{"formula": "cubic perovskite KMnF3", "sg": "Pm-3m", "xc": "PBE+D3", "Mn spin moment [μB]": 4.12, "measured": "ordered moment 5.1 μB (perovskite, for Mn, neutron diffraction)"}